Computed values

We ran r2SCAN+SOC on CeIrAl₄Ga₂ (space group P4/mmm, no. 123) and found that its calculated VBM–CBM gap is 0.0 eV.

When HfTa₂VC₃ (space group R3m, no. 160) is calculated with OFR2, the density of states N(E) averaged over approximately E_F ± 0.2 eV is 0.736 states/eV per atom.